{"compound": "W2MoSe6", "space_group": "P-6m2, no. 187", "system": "rhenium on the molybdenum site", "method": "r2SCAN+rVV10 with HSE06 band edges", "(0/+) defect level above the top of the valence band [eV]": 0.98, "(0/+) defect level below the bottom of the conduction band [eV]": 0.55}
{"compound": "Co3AsO8", "space_group": "C2/m", "system": "(11-1) surface, ending in 2 O over 2 Co, from the bulk band edges", "method": "r2SCAN+U", "E_vac − E_VBM [eV]": 7.0}
{"compound": "wurtzite-stannite Cu2HgGeS4", "space_group": "Pmn21, no. 31", "system": "(120) face, Ge-terminated, with CuS beneath", "method": "r²SCAN", "directionally averaged tensile surface stress [N/m]": -0.1}
{"compound": "LiTlNd2Mo4O16", "space_group": "C2/c, no. 15", "system": "oxygen vacancy, 8f lattice site located at 0.23, 0.16, 0.87", "method": "r2SCAN with HSE06 band edges", "remark": "4f levels left out", "(+/2+) defect level above the top of the valence band [eV]": 1.91, "(+/2+) defect level below the bottom of the conduction band [eV]": 1.90, "(0/+) defect level above the top of the valence band [eV]": 2.77, "(0/+) defect level below the bottom of the conduction band [eV]": 1.04, "(−/0) defect level above the top of the valence band [eV]": 3.21, "(−/0) defect level below the bottom of the conduction band [eV]": 0.61}
{"compound": "SrMgAsI", "space_group": "R-3m, no. 166", "method": "r2SCAN+rVV10", "E_exf per unit area [meV/Å²]": 11.4, "exfoliation energy E_exf [meV atom⁻¹]": 25, "exfoliation energy for a more favorable stacking order [meV/Å²]": 11.7}
{"compound": "TbAl2Si2", "space_group": "P-3m1", "system": "(10-10) surface, ending in Tb over AlSi", "method": "r²SCAN", "workfunction [eV]": 2.8}
{"compound": "Mg2ZnTe3", "space_group": "Cc, no. 9", "system": "lithium on the magnesium site, Wyckoff site 4a, (x, y, z) = (0, 0.08, 0), atomic chemical potentials minimizing the defect formation energy", "method": "r2SCAN+rVV10 with HSE06 band edges", "remark": "further charges may be stable", "formation energy for EF in the middle of the band gap [eV]": 0.02}
{"compound": "titanium disulfide", "space_group": "R-3m, no. 166", "method": "r2SCAN+rVV10", "E_exf per unit area [meV/Å²]": 19.8, "exfoliation energy E_exf [meV atom⁻¹]": 66, "exfoliation energy for a more favorable stacking order [meV/Å²]": 21.3, "IE (monolayer) [eV]": 6.08}